Calculated properties

crystal & space group & system & theory & density of states N(E) averaged over approximately E_F ± 0.4 eV [states/eV per atom] \\
\hline
Y₂IrGa & P4/mmm & neutral point defect Nᵢ, 32-atom cell & DFT (PBEsol) & 0.486 \\
ScHf3Al8 & Cm & Cd substituting for Al (site 2 of 4), 1 in 24 & hybrid DFT (HSE06) & 0.291 \\